[DFT-PBEsol] In3S in R-3m, fixed In3Se cell: phonon resistivity ρph perpendicular to c at T = 300 K = 37.94 micro-ohm cm, phonon-induced electrical resistivity in the c direction at 300 K = 36.21 micro-ohm cm, λe-ph = 1.015, electron mean free path (EMFP) at 300 K = 4.351 nm